Simulation summary

## Al,Si-codoped m-Hf₀.₅Zr₀.₅O₂ (P21/c), 6.25% Al and 3.12% Si per cation site, compensating V_O on 1.56% of O sites, no applied stress, one SQS realization with cell contents Zr₁₅Hf₁₄Al₂SiO₆₃
PBEsol results
remark: not checked against measurements
pseudocubic short-axis length: 5.104 Å
length of the middle pseudocubic axis: 5.135 Å
pseudocubic long-axis length: 5.301 Å

## wurtzite GaN with Sc on 41.7% of the cation sites, stress-free, one quasi-random Ga28Sc20N48 cell
r2SCAN results
remark: the same calculation in r2SCAN+rVV10 missed its lab check
high-frequency dielectric constant perpendicular to the c axis: 5.80
ε∞ parallel to c: 5.99

## gaseous NbF3⁺, doublet, cation of: niobium trifluoride
ωB97X-D3(BJ) results
harmonic frequency 1 of 6 (lowest to highest): 91 cm^-1
harmonic frequency 2 of 6 (lowest to highest): 180 cm^-1
harmonic frequency 3 of 6 (lowest to highest): 185 cm^-1
harmonic frequency 4 of 6 (lowest to highest): 783 cm^-1
harmonic frequency 5 of 6 (lowest to highest): 810 cm^-1
harmonic frequency 6 of 6 (lowest to highest): 810 cm^-1

## TaCl + Cl⁻ channel of DEA to gaseous TaCl₂
ωB97M-V//ωB97X-D3(BJ) results
remark: not checked against measurements; includes a large, rough spin-orbit shift; a ground state's spin is unsure
thermodynamic threshold energy at 0 K: 1.33 eV

## Au adatom on a free-standing 1T-ZrS₂ monolayer containing a single top-layer S vacancy
HSE06+rVV10 on r2SCAN+rVV10 geometries results
remark: not checked against measurements
energy barrier for penetration through the sheet from above, measured from the landing site: 2.71 eV
ΔE‡ for upward passage through the sheet, relative to the landing site on the lower face: 0.21 eV

## wurtzite AlN with Ga on 16.7% of the cation sites, stress-free, one quasi-random Al40Ga8N48 cell, uniform polarization reversal through the layered hexagonal structure
PBEsol results
remark: not checked against measurements
barrier height for polarization switching: 256.5 meV per formula unit
energy of the polarization-reversed state with respect to the starting state, for a fixed dopant arrangement: 0.0 meV per formula unit

## gaseous GeH2I2
PBE0-D3(BJ) results
Ge-H internuclear separation (center-ligand): 1.522 Å
Ge-I internuclear separation (center-ligand): 2.504 Å
intrinsic atomic orbital (IAO) charge of the central Ge atom: 0.41 e
q(Ge) of the central atom from Bader analysis: 1.26 e

## layered hexagonal (held flat) AlN with Sc on 41.7% of the cation sites, clamped to the wurtzite phase's (0001) plane at 0% biaxial strain, one quasi-random Al28Sc20N48 cell
r2SCAN+rVV10 results
mean net Bader charge of Al: 2.51 e
mean net Bader charge of Sc: 1.85 e
mean net Bader charge of N: -2.24 e